First-principles data

Sn3Te (#123), (110) surface plane, 6.1 Å slab; r2SCAN meta-GGA; average nearest-neighbor distance 2.956 Å; slab thickness between the outermost nuclei 3.882 Å; shortest interatomic contact 2.913 Å
ScYLa2O6 (#14), (010) surface plane, 11.8 Å slab; r2SCAN meta-GGA; average nearest-neighbor distance 2.163 Å; slab thickness between the outermost nuclei 10.67 Å; shortest interatomic contact 1.986 Å
V2Ti2C3 (#12), (001) surface plane, 4.9 Å slab; DFT (PBEsol); average nearest-neighbor distance 1.989 Å; slab thickness between the outermost nuclei 3.281 Å; shortest interatomic contact 1.908 Å
FeTlBr3 (#62), (010) surface plane, 3.8 Å slab; DFT (PBEsol); average nearest-neighbor distance 2.542 Å; slab thickness between the outermost nuclei 3.047 Å; shortest interatomic contact 2.395 Å
Ni2Al5, (001) film, about 10 Å thick, with Ti for the outermost Al; DFT (PBEsol); average nearest-neighbor distance 2.382 Å; distance between the outermost atomic planes 8.583 Å; shortest interatomic distance between a substituted site and the remainder of the film 2.372 Å
InZr5 (#65), (010) surface plane, 13.6 Å slab; r2SCAN meta-GGA; average nearest-neighbor distance 3.108 Å; slab thickness between the outermost nuclei 11.24 Å; shortest interatomic contact 3.074 Å
GaTi3, (111)-oriented slab, thickness ~9 Å, Au replacing the outermost Ga atoms; DFT (PBEsol); average nearest-neighbor distance 2.734 Å; distance between the outermost atomic planes 6.870 Å; shortest interatomic distance between a substituted site and the remainder of the film 2.809 Å
Nb3V (Fm-3m), (110) surface, 6.8 Å film; r2SCAN meta-GGA; average nearest-neighbor distance 2.732 Å; slab thickness between the outermost nuclei 4.507 Å; shortest interatomic contact 2.662 Å
fluorite neptunium dioxide, (110) surface plane, 3.8 Å slab; DFT (PBEsol); average nearest-neighbor distance 2.123 Å; slab thickness between the outermost nuclei 1.897 Å; shortest interatomic contact 2.123 Å
AgCu (R-3m), (11-20) surface, 5.5 Å film; r2SCAN meta-GGA; average nearest-neighbor distance 2.559 Å; slab thickness between the outermost nuclei 4.233 Å; shortest interatomic contact 2.507 Å
Pb2RuKO6 (#14), (010) surface plane, 12.5 Å slab; DFT (PBEsol); average nearest-neighbor distance 2.040 Å; slab thickness between the outermost nuclei 11.11 Å; shortest interatomic contact 1.776 Å
ZnIrSr2 (#160), (11-20) surface plane, 10.8 Å slab; r2SCAN meta-GGA; average nearest-neighbor distance 2.751 Å; slab thickness between the outermost nuclei 8.747 Å; shortest interatomic contact 2.418 Å